We ran PBEsol on HSE06 geometries on a complex of the F interstitial and a Ge atom occupying a Zr lattice site in monoclinic ZrO2 (charge 0, spin 1/2, about C1 symmetry, nucleus: Zr with 7 O at 2.08 to 2.36 Å and 1 F at 2.15 Å, 2.21 Å from the atom with the most spin) (remark: a lower, rearranged state exists; the isotropic part lacks core polarization) and found that its ⁹¹Zr anisotropic hyperfine coupling constant b (A∥ = a + 2b) is 0.53 MHz.

We ran harmonic transition-state theory on optB88-vdW//rev-vdW-DF2 on the elementary step SiHI2* → SiI2* + H* on the Si-terminated (110) surface of Mo3Si at a preadsorbed Si coverage of 11.8 nm⁻² (1.35 nm² cell) (remark: the same calculation in rev-vdW-DF2 missed its lab check on clean surfaces' barriers; the surface itself rearranges; an adsorbed state may be short-lived) and found that its log10 of the reverse reaction rate per site in s⁻¹ at unit coverages and 300 °C is 4.1.

When the reaction of adsorbed MoI4 with adsorbed H to give adsorbed MoI3 and HI on the Si-terminated hexagonal MoSi2(10-11) surface is calculated with rev-vdW-DF2 (remark: this method missed its lab check; the surface itself rearranges; the path's real top is probably higher; only an estimate, as no saddle converged; further bonds break past the saddle), the ETS − EIS, with the reactants adsorbed separately as the initial state is 1.17 eV.

When a Cl atom (in Cl3Ti; bonded to Ti, and to Mg of the surface) of the adsorbed product of the step TiCl4 → TiCl3* + Cl* on bare MgO(100) (coverage 0.71 per nm²) is calculated with HSE06 ΔSCF on r2SCAN+rVV10 geometries (remark: not checked against measurements; the product may have lower forms), the ΔBE(Cl 2p3/2) vs. Cl bonded to Ti in TiCl4(g) is -3.56 eV.